Calculated properties

At the PW91 level, SnSi2 (I4/mmm) (at 3 GPa) (remark: doubtful: it includes the strain energy of another functional's geometry) shows an enthalpy relative to the Imma structure of 206.6 meV/atom.